DFT results

At the DFT-r2SCAN level, LaFe2Ge2 (space group #139) shows an average spin moment ms per Fe site including the moments it induces of 2.7 Bohr magnetons.
At the DFT-r2SCAN level, Fe2NiAl4 (space group #139) shows an average spin moment ms per Fe site including the moments it induces of 1.72 Bohr magnetons.
At the r2SCAN+U+rVV10 level, CuPdCl6 (space group #12) shows an average spin moment ms per Cu site including the moments it induces of 1 Bohr magnetons.
At the DFT-r2SCAN level, V4Cr (space group #166) shows an average spin moment ms per Cr site including the moments it induces of 0.80 Bohr magnetons.
According to DFT-r2SCAN, HfFeAs (space group #62) has an average spin moment ms per Fe site including the moments it induces of 2.23 Bohr magnetons.
At the r2SCAN+U+rVV10 level, Tl5CrBr8 (space group #65) shows an average spin moment ms per Cr site including the moments it induces of 3 Bohr magnetons.
According to DFT-r2SCAN, LaMnGa3 (space group #221) has an average spin moment ms per Mn site including the moments it induces of 1.96 Bohr magnetons.
At the DFT-r2SCAN level, TmFeO3 (space group Pnma) shows an average spin moment ms per Fe site including the moments it induces of 4.73 Bohr magnetons.
At the r2SCAN+U level, K3MnO4 (space group #121) shows an average spin moment ms per Mn site including the moments it induces of 2 Bohr magnetons.
According to r2SCAN+U, RbMoO(PO4)Cl (space group #129) has an average spin moment ms per Mo site including the moments it induces of 1 Bohr magnetons.
At the r2SCAN+U+rVV10 level, Tl3CdMn2Cl9 (space group P-3m1) shows an average spin moment ms per Mn site including the moments it induces of 5 Bohr magnetons.
At the r2SCAN+U level, BaWF7 (space group #11) shows an average spin moment ms per W site including the moments it induces of 1 Bohr magnetons.
At the DFT-r2SCAN level, Fr3RbHg2F9 (space group #164) shows an average spin moment ms per Hg site including the moments it induces of 0.35 Bohr magnetons.
According to DFT-r2SCAN, Sc2Co (space group #140) has an average spin moment ms per Co site including the moments it induces of 1.57 Bohr magnetons.
According to r2SCAN+U, RbEuAsS3 (space group #14) has an average spin moment ms per Eu site including the moments it induces of 6.98 Bohr magnetons.
According to r2SCAN+rVV10, FrVP2S7 (space group #5) has an average spin moment ms per V site including the moments it induces of 2 Bohr magnetons.